ZnAlSbTe (space group No. 160), uniaxially strained by -2% along [11̄00] by PET-OMat-S (machine-learned potential) -> elastic strain energy 2.381 meV atom⁻¹, uniaxial normal stress (compression negative) -1.297 GPa
SrNiCu₂ (space group No. 160) by WC -> electronic DOS in a window of about ±0.2 eV centered on the Fermi energy 0.476 states/eV per atom, Fermi velocity averaged over the Fermi surface 5.229 10⁵ m/s
Nb₃Zn₂In (space group No. 123) by HSE -> wavenumber of the lowest-lying optical phonon at the Brillouin zone centre (negative if imaginary) 87.08 cm-1
Al4NPAs2 (space group P-42m) by PET-MAD-S 1.6 (machine-learned potential) -> wavenumber of the lowest-lying optical phonon at the Brillouin zone centre (negative if imaginary) 122.3 cm-1
Li2SrO2 (space group P-3m1) by r²SCAN -> average electron effective mass 0.74 mₑ
Rh₃CuTi₄ (space group No. 123) by GGA-PBEsol -> formation energy per atom -0.58 eV per atom
ordered GaSe₀.₇₅S₀.₂₅ (space group No. 186) by HSE06+D3(BJ) -> elastic tensor component C13 12.82 GPa, elastic tensor component C33 47.16 GPa, elastic tensor component C44 12.71 GPa, ν_H 0.241
SrPt₅ (space group No. 191) by r²SCAN -> a 5.449 Å, unit-cell edge length c 4.359 Å, mass per unit volume 15.75 g cm⁻³, mean nearest-neighbour distance 2.764 Å [observed: a = 5.397, c = 4.364 Å (Cu5Ca type, X-ray diffraction), density 16.14 g/cm³ (Cu5Ca type)]